{"formula": "FePtPdNi", "sg": "R3m", "case": "(11-20) surface, 4.0 Å film", "xc": "r2SCAN", "specific surface energy [J/m²]": 1.98}
{"formula": "Hf3Ir2CuAl3 intermetallic", "sg": "P-62m", "case": "(10-10) surface plane, 12.4 Å thick", "xc": "PET-OMat-S (machine-learned potential)", "specific surface energy [J/m²]": 2.04}
{"formula": "Bi2CuO4 (bismuth copper oxide)", "sg": "I4/mmm", "case": "(1 0 0) surface plane, 3.9 Å thick", "xc": "HISS", "remark": "doubtful: it includes the strain energy of another functional's geometry", "specific surface energy [J/m²]": 0.64}
{"formula": "BaCaSn intermetallic", "sg": "Pnma", "case": "(0 1 0) surface plane, 7.9 Å thick", "xc": "MACE-MPA-0 (machine-learned potential)", "specific surface energy [J/m²]": 0.55}
{"formula": "BeCN2", "sg": "I-42d", "case": "(110) surface, 5.4 Å film", "xc": "HSE06", "specific surface energy [J/m²]": 0.23}
{"formula": "AuAsO3", "sg": "C2/m", "case": "(100) surface, 9.7 Å film", "xc": "HSE06", "remark": "doubtful: it includes the strain energy of another functional's geometry", "specific surface energy [J/m²]": 0.46}
{"formula": "La3NiSi3 (lanthanum nickel silicide)", "sg": "Imm2", "case": "(0 1 0) surface plane, 6.5 Å thick", "xc": "r2SCAN+rVV10", "specific surface energy [J/m²]": 1.57}
{"formula": "VCr2 intermetallic", "sg": "I4/mmm", "case": "(0 0 1) surface plane, 8.6 Å thick", "xc": "LDA", "remark": "doubtful: it includes the strain energy of another functional's geometry", "specific surface energy [J/m²]": 4.23}